Within r2SCAN molecular dynamics, the recoil ejection of HfF from the surface of fluorinated monoclinic HfO2(001) (7.6 bridging fluorine atoms per square nanometre), modified by replacement of O with 2 fluorine atoms, 5.7 per square nanometre (kick along the outward normal to the group HfF as a whole, which has 2 Hf-O and 5 Hf-F bonds to the surface and whose Hf lies 1.61 Å below the highest atom, 1.06 nm² cell at 0 K) (remark: not checked against measurements; may be off, as the trajectory didn't conserve energy well) is found to have an estimated outward kinetic energy of the ejected HfF4 after a recoil of 7.658 eV of 0.37 eV.